DFT results

compound & symmetry & system & functional & remark & result \\
\hline
Heusler Cu2ZrAl(221) surface & - & - & r2SCAN & - & workfunction 3.8 eV \\
PdInSb & P42/mmc & - & r2SCAN+rVV10 & - & ρ_calc 8.47 g cm⁻³; energy above the convex hull of competing phases 45 meV/atom; crystal binding energy relative to isolated atoms 3.69 eV/atom; DOS(E_F) 0.32 per eV per atom \\
NdPdP & P63/mmc & interstitial H & r2SCAN & 4f moments left out & net cell magnetic moment change ΔM for one added H atom 0.00 Bohr magnetons \\
Al20 O48 W1 Y11 & #22 & - & HSE06 & - & calculated energy gap 2.2 eV \\
Bi2 S5 Sr2 & #164 & - & HSE06 & - & calculated energy gap 1.8 eV \\
beta1-NiZn & #123 & - & r2SCAN & - & rigidity modulus 70 GPa; elastic modulus (E) 186 GPa \\
O7 Sc2 V2 & #12 & - & r2SCAN+U & - & compression modulus 153 GPa \\
Cd1 Mg2 Te3 & #9 & - & HSE06 & - & calculated smallest valence-to-conduction band separation at the same k-point 2.70 eV; calculated E_g^SOC 2.41 eV \\
Ni13Al4Sb2Si2O28 & C2/m & - & r2SCAN+U & the magnetic order is undecided & maximum local magnetic moment 1.72 Bohr magnetons; magnetisation μ_0M 0.32 T; energy of the lowest non-ferromagnetic order relative to the ferromagnetic state -2 meV per magnetic atom \\
Sc6SeO12 & R-3 & - & r2SCAN & - & net magnetic moment μ 0.0 μB per atom \\
B2 Ni1 Ti2 & #65 & - & r2SCAN & - & rigidity modulus 151 GPa; elastic modulus (E) 366 GPa \\
YAu2Si2 & I4/mmm & - & r2SCAN & - & volume 18 Å3/atom \\